First-principles data

With PBEsol, we obtain for the (010) surface of CoCuInBi (Pmc21) (5.5 Å film) a surface formation energy of 0.54 J m⁻². With HSE06, we obtain for the (110) surface of HfSnS3Se (Imm2) (10.4 Å film) a surface formation energy of 0.35 J m⁻². With r2SCAN+SOC, we obtain for CaMg₂Ir (010) (Cmcm, no. 63) (10.2 Å thick film) (remark: doubtful: it includes the strain energy of another functional's geometry) a surface formation energy of 0.68 J m⁻². With HSE03, we obtain for Co₃Ni (11-20) (R-3m, no. 166) (6.1 Å thick film) (remark: doubtful: it includes the strain energy of another functional's geometry) a surface formation energy of 1.90 J m⁻². With r2SCAN, we obtain for the (110) surface of ScInMnSe3 (Cmcm) (3.7 Å film) (remark: not the ground state; doubtful: it includes the strain energy of another functional's geometry) a surface formation energy of 0.56 J m⁻². Calculations on SrLaCo (100) (Cmcm, no. 63) (7.8 Å thick film) with HSE06 (remark: doubtful: it includes the strain energy of another functional's geometry) yield a surface formation energy of 0.36 J m⁻². With MS0, we obtain for the (100) surface of MgCu5 (C2/m) (11.6 Å film) (remark: doubtful: it includes the strain energy of another functional's geometry) a surface formation energy of 1.71 J m⁻². With PET-OMat-S (machine-learned potential), we obtain for Co₂AuCu₃Sn₆ (11-20) (P312, no. 149) (10.6 Å thick film) a surface formation energy of 0.77 J m⁻².